First-principles data

[PBEsol+D3(BJ)] 4H-GeC, neutral germanium vacancy defect (Vac_Ge) (site 1 of 2), 32-atom cell (remark: doubtful: the moment doesn't fit the electron count, so bands are partly filled on this k-mesh): net spin moment of the cell = 0.500 μB, largest spin moment on one atom = 0.169 μB
[rVV10] Mg₂In₃GaO₈ [R3̄m], lead incorporated on the indium sublattice (Pb_In), 1 in 12 (remark: doubtful: the moment doesn't fit the electron count, so bands are partly filled on this k-mesh): net spin moment of the cell = 0.511 μB, largest spin moment on one atom = 0.104 μB
[r²SCAN] FeVO₄ [I4̄m2], fluorine incorporated on the oxygen sublattice (F_O), 1 in 16 (remark: doubtful: the moment doesn't fit the electron count, so bands are partly filled on this k-mesh): net spin moment of the cell = 0.776 μB, largest spin moment on one atom = 3.765 μB
[PBEsol+U] Mg3V2O8 [Cmce], Au substituting for V, 1 in 4 (remark: doubtful: the moment doesn't fit the electron count, so bands are partly filled on this k-mesh): net spin moment of the cell = 1.499 μB, largest spin moment on one atom = 0.381 μB